{"compound": "3C-carborundum", "system": "H interstitial next to C on the Si site (H_i–C_Si), 3C phase, net charge 0, total spin 1/2, approximate point group C3v", "method": "r2SCAN on HSE06 geometries", "net spin on all the C atoms [electrons]": 0.62, "net spin on all the H atoms [electrons]": 0.04, "net spin on all the Si atoms [electrons]": 0.34}
{"compound": "C (carbon)", "space_group": "No. 227", "system": "Sn-vacancy complex (v_C–Sn_C), spin-1/2 defect with charge -1, near-C_2h configuration", "method": "PBEsol on HSE06 geometries", "remark": "not a gapped ground state in this method", "net spin on all the C atoms [electrons]": 0.98, "net spin on all the Sn atoms [electrons]": 0.02}